{"compound": "Zn2CdTe3", "space_group": "Cc", "system": "thallium incorporated on the cadmium sublattice (Tl_Cd), 1 in every 6 substituted", "method": "r²SCAN", "remark": "doubtful: the moment doesn't fit the electron count, so bands are partly filled on this k-mesh", "net spin moment of the cell [μB]": 0.889, "largest spin moment on one atom [μB]": 0.154}
{"compound": "VPd7", "space_group": "I4/mmm", "system": "(100) surface, 3.9 Å film", "method": "HSEsol", "remark": "doubtful: it includes the strain energy of another functional's geometry", "surface energy [J/m²]": 1.8}